At the DD-PBE0 on HSE06 geometries level, an In$_\text{Si}$-Cr$_\text{i}$ pair in Si-I (charge +1, spin 2, about Cs symmetry, nucleus: In with 4 Si at 2.45 to 2.68 Å and 1 Cr at 2.61 Å, part of the defect, 2.61 Å from the atom with the most spin) shows a spin-up minus spin-down electron count in the atom's Voronoi cell of -0.014 electrons.

According to rev-vdW-DF2, an ordered monolayer of the phosphonic acid C7H9O3P (R-PO(OH)2 → RPO3H* + ½ H2, R = benzyl) on clean nickel (111) surface (3.85 molecules/nm², 2 per cell) has an average number of bonds to the surface of 3.5 per molecule and a mean bond length between adsorbate O and surface Ni of 2.10 angstrom.

At the r²SCAN on HSE06 geometries level, vanadium at the Sn position in rutile SnO$_{2}$ (charge 0, spin 1/2, about D2h symmetry, nucleus: Sn with 6 O at 2.05 to 2.08 Å, 3.17 Å from the atom with the most spin, mean of 2 alike) shows a spin-up minus spin-down electron count in the atom's Voronoi cell of 0.011 electrons.

According to r²SCAN-D4//ωB97X-D3(BJ), the gas-phase abstraction Pt(MeCp)(CH3)3 + O → Pt(MeCp)(CH2)(CH3)2 + OH (remark: the same calculation in ωB97M-V missed its lab check on activation energies; the saddle lies below the separated products) has an enthalpy of activation at 298 K (triplet pathway, from separated reactants) of -47.5 kJ mol⁻¹.

According to optB86b-vdW on r²SCAN geometries, Ti migration by the vacancy mechanism in Al [Fm-3m] (on Al's site, paired with a vacancy of Al) (remark: the same calculation in r2SCAN missed its lab check on differences between solutes) has an intrinsic diffusion activation energy (equilibrium vacancies) of 1.96 eV and a Q at fixed vacancy concentration of 1.44 eV.

At the transition-state theory on HSE06-D3(BJ)//r²SCAN+rVV10 level, the reaction O-SnBr3* + H2O → O-SnBr2(OH)* + HBr (co-reactant's ligand exchange; following O-H* + SnBr4 → O-SnBr3* + HBr; the grafted Sn is bonded to one O and one OH of the surface) on hydroxylated In$_{2}$O$_{3}$ (bixbyite) (111), 3.4 bridging OH/nm^2 (A = 1.78 nm² per surface cell) (remark: r2SCAN+rVV10 missed its lab check on barriers; a higher saddle may lie on the way; a lower path may exist; the barrier may be largely the molecule's release from another site; the products lie above the transition state) shows a log10 k (s⁻¹) for barrier crossing from the adsorbed state, 400 °C of 3.0.

At the r²SCAN+rVV10 level, a shorted FeCAP made of (111)-oriented Pca21 Hf$_{0.5}$Zr$_{0.5}$O$_{2}$ and Ru(0001) electrodes (6 cation planes thick, ordered alloy, hcp Ru strained to fit the film, abrupt single-domain model, polarization counted from cubic fluorite, with Mo in place of all the outermost cations and 1 O added for each outermost cation at its top interface, polarized toward the top interface, at the interface that the polarization points away from) (remark: not checked against measurements; the film became distorted at an interface) shows an interfacial separation (outermost film cations to first electrode plane) of 2.90 angstrom, a buckling of the first electrode layer of 0.16 angstrom, a Bader charge per unit area of the electrode half nearer the interface of 1.51 e/nm², an average Bader charge of the film's outermost O atoms of -1.24 e and a maximum O–cation rumpling at the film's termination (positive for O outward) of 1.00 angstrom.

According to r²SCAN, Zn diffusion by exchange with a vacancy in RhSi [Pnma, no. 62] (Si-site species + V_Si pair, cell setting with b < a < c) has a QTAIM charge of Zn in the ground-state configuration of 0.40 e, a local magnetic moment on Zn in the most stable configuration of 0 μ_B, a ΔV$_{rel}$ (ground state) of -1.6 Å³, a closest Zn-Rh contact in the lowest-energy structure of 2.51 angstrom and a closest Zn-Si contact in the lowest-energy structure of 2.58 angstrom.

According to r²SCAN with half a core hole, an O atom (neighbours Ga at 1.83 Å (which has 4 O), Ga at 1.85 Å (4 O), Zn at 2.06 Å (4 O)) in underdense amorphous InGaZnO$_{4}$ of density 5.53 g/cm³ (no defects, quench #8, broadening = 1 eV, energy calibrated to expt. ZnO peak) (remark: such values missed their lab check; a learned potential made the glass) has an O K-edge XANES onset energy at σ = 0.25 Mb of 532.58 eV, a centroid energy of the O K-edge absorption spectrum between 528 and 548 eV of 539.16 eV, a position of the 1st of 4 absorption peaks at the O K edge of 535.1 eV, an absorption peak position E$_{peak}$ at the O K edge (peak 2 of 4) of 537.6 eV, a photon energy at the 3rd of 4 O K-edge absorption maxima of 542.7 eV and an O K-edge XAS peak position (4th of 4 peaks) of 546.0 eV.

According to HSE06-D3(BJ) on r²SCAN+rVV10 geometries, 2L MoSSe (SMoSe–SeMoS, AbA BcB stacking) (compressed along the stacking direction at 8 GPa, stacking written bottom first, anions in caps) (remark: not checked against measurements) has a dipole potential step (upper vacuum relative to lower vacuum) of -107.3 mV.

At the HSE06 ΔSCF on r²SCAN+rVV10 geometries level, a C atom (bonded to H and 2 C) of intact adsorbed acetylacetone (enol) on bare Si$_{0.5}$Ge$_{0.5}$(100) slab with surface dimers buckled in a p(2 × 2) pattern (adsorbed at an areal density of 0.82/nm²) (remark: one random arrangement of the alloy) shows a BE(C 1s) relative to E$_{vac}$ of the surface prior to adsorption (single-line experimental calibration) of 288.94 eV.

According to PBEsol ΔSCF on r²SCAN+rVV10 geometries, a C atom (bonded to H and 2 C; C-C 1.38 to 1.43 Å) of intact adsorbed Pt(MeCp)Me3 on bare GaN(10-10) (coverage 1.01 per nm²) (remark: its lab check passed, but had no case like this; partly dissociated, with a bond stretched by over 18%; at best metastable, as a reacted form is lower) has a BE(C 1s) relative to E$_{vac}$ of the surface prior to adsorption (single-line experimental calibration) of 289.19 eV.

According to GGA-PBEsol, perovskite-type CaTiO$_{3}$ with 2 Ca replaced by K and 1 O removed, per 8 formula units (lowest-energy ordering sampled, stress-free Pm structure, pseudocubic axes labeled so that a ≤ b ≤ c) (remark: not checked against measurements) has a unit-cell dimension a of 3.822 angstrom, a lattice parameter b of 3.828 angstrom, a unit-cell dimension c of 3.845 angstrom and a V/Z of 56.26 Å³.

At the HSE level, a S$_\text{O}$-F$_\text{i}$ pair in quartz (SiO$_{2}$) [P3$_{2}$21, no. 154] (charge 0, spin 1/2, about C1 symmetry, nucleus: Si with 3 O at 1.60 to 1.61 Å and 1 S at 2.09 Å, 2.09 Å from the atom with the most spin) (remark: the isotropic part lacks core polarization) shows a smallest-magnitude principal value of the ²⁹Si hyperfine tensor of 26.2 MHz, a ²⁹Si principal hyperfine coupling constant (intermediate in magnitude) of 27.6 MHz and a largest-magnitude principal component of A(²⁹Si) of 28.4 MHz.

At the HISS level, the point defect Y$_\text{Zr}$ in ZrSiO$_{4}$ [I4$_{1}$/amd, no. 141] (total spin moment of 2 μB in the +1 charge state and 1 μB in the 0 charge state) shows a generalized coordinate change ΔQ, charge states +1/0 of 2.49 amu^½ Å and a max. atomic displacement, +1/0 of 0.19 angstrom.

According to PBEsol ΔSCF on HSE06 geometries, an O atom (bonded to 3 Al at 1.77 to 1.79 Å; 1.7 Å from the defect's centre; 3.7 Å into the amorphous Al2O3 from the interface) at an O vacancy with added H (charge +3; 3.7 Å into the amorphous Al2O3 from the interface) in a stack of amorphous Al$_{2}$O$_{3}$/amorphous InGaZn$_{4}$O$_{7}$ heterostructure (remark: atoms' shifts narrowly missed their lab check; one small model of the interface; includes a wider rearrangement of the stack; atoms move off their sites; the passivant doesn't stay bonded at the defect; a lower structure may be missing) has an E$_{B}$ − ⟨E$_{B}$⟩ for O 1s (average taken inside the amorphous Al$_{2}$O$_{3}$ without the defect) of 1.53 eV, an O 1s initial-state shift with respect to the average binding energy in the interior of the amorphous Al$_{2}$O$_{3}$ without the defect of 1.34 eV and an O 1s final-state shift, referenced to the mean peak position in the interior of the pristine amorphous Al$_{2}$O$_{3}$ of 0.19 eV.

According to PBEsol on HSE06 geometries, a C$_\text{O}$-Ga$_\text{Hf}$ pair in HfZrO$_{4}$ [Pc, no. 7] (polar orthorhombic phase, Hf and Zr in alternate (001) planes, charge 0, spin 1/2, on the O site with 2 Hf and 1 Zr at a mean 2.11 Å, about C1 symmetry, nucleus: Zr with 7 O at 2.03 to 2.83 Å and 1 C at 2.31 Å, 2.31 Å from the atom with the most spin) (remark: this charge is never the stable one) has a ⁹¹Zr quadrupole coupling constant C$_{Q}$ of 23.1 MHz and a spin-up minus spin-down electron count in the atom's Voronoi cell of 0.005 electrons.

At the PBEsol ΔSCF on r²SCAN+rVV10 geometries level, a C atom (bonded to 2 H, C and Al; one of 3 alike) of intact adsorbed AlEt3 on bare MgO(100) (coverage 0.71 per nm²) (remark: its lab check passed, but had no case like this) shows a BE(C 1s) relative to E$_{vac}$ of the surface prior to adsorption (single-line experimental calibration) of 287.81 eV.

At the PBEsol ΔSCF on HSE06 geometries level, an O atom (bonded to 1 Al at 1.76 Å and 2 Zr at 2.04 to 2.24 Å; 2.0 Å from the defect's centre; 0.6 Å into the amorphous Al2O3 from the interface) at an O vacancy (charge +2; 2.0 Å into the amorphous Al2O3 from the interface) in a stack of amorphous ZrO$_{2}$/amorphous Al$_{2}$O$_{3}$ heterostructure (remark: atoms' shifts narrowly missed their lab check; one small model of the interface; includes a wider rearrangement of the stack) shows a defect-induced shift in the O 1s binding energy of the same atom of 0.10 eV, an O 1s binding-energy shift excluding final-state screening, vs. the same atom with no defect of 0.16 eV and a contribution of final-state screening to the oxygen 1s XPS shift compared with the same atom without the defect of -0.06 eV.

According to one-shot HSE06 on r²SCAN+rVV10 orbitals and geometries, a free-standing (111) film of 6 cation layers cut from polar orthorhombic (Pca21) HfO2 (polar axis c, with 1 × (OH⁻ added on the positive face and H⁺ added on the negative face), doped with 1 La for Hf and 1 interstitial H per 45 Å² cell, dopants in the outermost cation layer at the polarization's negative face) (remark: not checked against measurements) has an energy of solution of hexagonal La$_{2}$O$_{3}$ with uptake of H$_{2}$O and formation of monoclinic HfO$_{2}$ of -1.744 eV per La.

According to ωB97M-V//ωB97X-D3(BJ), gaseous WCl4(NiPr2) (name: tetrachloro(diisopropylamido)tungsten) (remark: not checked against measurements) has an adiabatic ionization energy of 7.71 eV.

According to r²SCAN with HSE06 band edges + a polaron self-interaction correction, the point defect W$_\text{Ti}$ in rhombohedral BaTiO$_{3}$ (remark: such peaks were too low in GaN) has a PL band maximum ħω_max for radiative capture of a VBM hole in charge state +1 of 2.46 eV.

At the r²SCAN+rVV10 level, a Zr atom (in Cl3Zr; bonded to 3 Cl, and to 3 O of the surface) of the adsorbed product of the step O-H* + ZrCl4 → O-ZrCl3* + HCl on hydroxylated wurtzite ZnO(10-10), with 3.0 terminal OH, 3.0 bridging OH and 3.0 H2O per nm² (coverage 0.75 per nm²) (remark: the product may have lower forms) shows a minimum Zr–Cl bond length of 2.39 angstrom, a length of the longest zirconium–chlorine bond of 2.49 angstrom, a shortest Zr–O bond length to the surface of 2.03 angstrom, a maximum Zr–O bond distance to the substrate of 2.25 angstrom and a height h above the top non-H atom of the adsorbate-free slab of 0.6 angstrom.

According to r²SCAN, the point defect Br$_\text{i}$ in CuAu-I ordered InGaAs$_{2}$ (ordered alloy, lowest-energy configuration along the migration path) (remark: a rival form or path lies close; not checked against measurements) has a relaxation volume in charge state +1 with the Fermi level at the valence band maximum of 30.9 Å³ and a relaxation volume (charge state +1, electron reservoir at the CBM) of 46.3 Å³.

According to HISS, an H at an O vacancy site in amorphous Sn Zn oxide with Sn and Zn in the atomic ratio 1:2 (remark: a learned potential made the glass; not checked against measurements; leaves out levels buried in the valence band; some of its traps are shallow in r2SCAN, and may ionise in a larger cell) has a σ(occupied KS defect level) over sites, q = -1 of 0.63 eV.

According to r²SCAN, an O atom (bonded to 4 In; 3.07 Å from the defect) at interstitial H (charge -1; as H on metal; nearest metals In at 1.9 Å, In at 1.9 Å, In at 3.1 Å, In at 3.3 Å and Zn at 3.4 Å) in amorphous oxide of In and Zn in the atomic ratio 5:1 (remark: not checked against measurements; a learned potential made the glass; usually not the lowest form at this charge; without the cell's charged background, about 0.2 eV higher per unit of positive charge; with the core hole its sign may differ) has an initial-state chemical shift of the O 1s binding energy from its mean in the defect-free film of 0.11 eV and an O 1s BE shift (initial state only, same atom, defective minus pristine) of -0.01 eV.

At the r²SCAN level, Ca diffusion by exchange with a vacancy in OsAl [Pm-3m, no. 221] (replacing osmium, with an osmium-site vacancy as its partner) (remark: this method missed its lab check; an upper bound) shows a Q at fixed vacancy concentration of 2.46 eV.

At the rev-vdW-DF2 level, Ru(CH$_{3}$C(CH$_{2}$)CH$_{3}$)Cl(CO)$_{3}$ adsorbed on the Al/Ru-terminated RuAl(110) surface (remark: a ligand is bound by another atom than usual) shows a maximum Ru–C bond distance in the adsorbate of 2.28 angstrom, a maximum C-C bond length within the adsorbate of 1.50 angstrom, a maximum C–O bond distance in the adsorbate of 1.25 angstrom, a r(Ru–O) within the adsorbate of 2.26 angstrom and a r(Ru–Cl) within the adsorbate of 2.62 angstrom.

At the ωB97M-V//r²SCAN+rVV10 level, the reaction Hf* + 4 F* + 3 Hacnac(g) → Hf vacancy + HfF(acnac)3(g) + 3 HF(g) (acnac = 4-iminopent-2-en-2-olate) at a top Hf atom (originally bonded to 6 F) on HfF$_{4}$(100) facet (surface area of 1.52 nm² per cell) (remark: r2SCAN+rVV10 missed its lab check on which materials etch) shows an overall reaction energy per removed atom of 3.73 eV.

At the r²SCAN on r²SCAN+rVV10 geometries level, a Si atom (bonded to 2 H and 2 N, and to 2 Cu of the surface) of intact adsorbed SiH2(NEt2)2 on bare Cu(111) surface (adsorbed at an areal density of 0.67/nm²) shows a Bader atomic charge q(Si) in the electronic ground state of 2.52 e, a final-state Bader charge of Si, including the core-hole charge of 1.67 e and a Bader electrons gained by the adsorbate upon core-hole creation (overestimates the charge transfer) of 0.93.

At the ωB97M-V/SMD//B3LYP-D4 with 12 explicit outer waters level, the [TeOF$_{4}$]²⁻ anion in water (sq. pyramidal, singlet) shows a total charge on the outer waters from IAO population analysis of -0.55 e.

According to BEEF-vdW on rev-vdW-DF2 geometries, an ordered monolayer of the sulfonic acid C6H6O3S (R-SO3H → RSO3* + ½ H2, R = phenyl) on bare Ag(111) (4.63 molecules per nm², 2 per cell) (remark: not checked against measurements) has a grafting energy per molecule from the vapour onto the ungrafted surface (favourable when negative) of -0.83 eV and a work function of the bare surface of 4.65 eV.